Computed values

CsKTiSe3 (C2/m) by r2SCAN+rVV10 -> selenium 4p occupation number per atom 4.9, centre of gravity of the occupied Se 4p states with respect to the top of the valence band -1.33 eV
InGeWO6 (P42nm) by r2SCAN+U -> volume per atom 11.1 A^3/atom
Er2Ti2O7 (Fd-3m) by r2SCAN -> average QTAIM atomic volume of Er 12.4 Å3, average QTAIM atomic volume of Ti 6.8 Å3, average QTAIM atomic volume of O 12.5 Å3
NiAg2Au8 (C2/m) by r2SCAN -> nickel 3d occupation number per atom 9.0, occupied Ni 3d band center relative to the Fermi level -0.96 eV, silver 4d occupation number per atom 9.9, occupied Ag 4d band center relative to the Fermi level -4.62 eV, gold 5d occupation number per atom 9.8, occupied Au 5d band center relative to the Fermi level -4.37 eV
La2Co3Ru (Cm) by r2SCAN -> ΔEf -0.01 eV/atom
Mg2AgAu2 (P4/mbm) by r2SCAN -> silver 4d occupation number per atom 9.9, occupied Ag 4d band center relative to the Fermi level -4.55 eV, gold 5d occupation number per atom 9.8, occupied Au 5d band center relative to the Fermi level -5.03 eV
Zr4Ga2Al9Si (Pmmm) by r2SCAN -> imaginary part of the interband dielectric function at 0.5 eV 34, imaginary part of the interband dielectric function at 0.75 eV 24, imaginary part of the interband dielectric function at 1 eV 27, imaginary part of the interband dielectric function at 1.25 eV 26, imaginary part of the interband dielectric function at 1.5 eV 26, imaginary part of the interband dielectric function at 2 eV 32
Rh3Ga2Al2 (R-3m) by r2SCAN -> imaginary part of the interband dielectric function at 0.5 eV 55, imaginary part of the interband dielectric function at 0.75 eV 34, imaginary part of the interband dielectric function at 1 eV 20, imaginary part of the interband dielectric function at 1.25 eV 11, imaginary part of the interband dielectric function at 1.5 eV 14, imaginary part of the interband dielectric function at 2 eV 18
C8H11ClCuN2O3S (P-1) by r2SCAN+rVV10 -> average QTAIM atomic volume of Cl 28.0 Å3
LiCo(SeO4)2 (C2/m) by r2SCAN+U -> Bader partial charge averaged over Li sites 0.92 e, Bader partial charge averaged over Co sites 1.84 e, Bader partial charge averaged over Se sites 2.99 e, Bader partial charge averaged over O sites -1.09 e
Bi2CuF11 (P-1) by r2SCAN -> magnetisation μ0M 0.059 T, spin polarisation P(EF) -39 %
LiFeF5 (C2/c) by r2SCAN+U -> hole effective mass along the c axis 1.7 m0, hole effective mass along the b axis 12 m0
AuScS2 (R-3m) by r2SCAN -> elastic modulus c11 84.9 GPa, elastic modulus c12 34.1 GPa, elastic modulus c13 60.3 GPa, elastic modulus c33 261 GPa, elastic modulus c44 6.1 GPa, elastic modulus c14 2.9 GPa
Ni12ZnGe3 (P4/mmm) by r2SCAN -> magnetisation μ0M 0.17 T, spin polarisation P(EF) -67 %
AcScO2Se (P4mm) by HSE06 -> calculated VBM–CBM gap 3.71 eV
Rh3Ga2Al (P4/mmm) by r2SCAN -> Fermi-level density of states 0.28 per eV per atom
Rb3CmO4 (P2/c) by r2SCAN -> me* 4.10 m0
Cu2CrSiS4 (I-42m) by r2SCAN -> average QTAIM atomic volume of Cu 13.6 Å3, average QTAIM atomic volume of Cr 13.9 Å3, average QTAIM atomic volume of Si 5.8 Å3, average QTAIM atomic volume of S 24.7 Å3
indium monoselenide (Pmmn) by r2SCAN+rVV10 -> elastic modulus c44 25.7 GPa, elastic modulus c55 16.5 GPa, elastic modulus c66 16.3 GPa
TaNi3Zn2 (P4/mmm) by r2SCAN -> Zn NQCC (absolute value) 0.251 MHz, max. NQR freq. (Zn) 0.075 MHz
C15 yttrium dialuminide by r2SCAN -> shortest Al–Al distance 2.78 Å, shortest Y–Al distance 3.26 Å
Cs3Na2ScF9 (P-3m1) by r2SCAN -> electric field gradient Vzz at Na -0.14 ×10²¹ V/m², Na quadrupolar asymmetry parameter ηQ 0.00, Na NQCC (absolute value) 0.352 MHz, max. NQR freq. (Na) 0.176 MHz, electric field gradient Vzz at Sc 0.07 ×10²¹ V/m², Sc quadrupolar asymmetry parameter ηQ 0.00
MnCoIr2 (I-4m2) by r2SCAN -> ΔEf -0.13 eV/atom
KBaRhH6 (F-43m) by r2SCAN -> ΔEf -0.58 eV/atom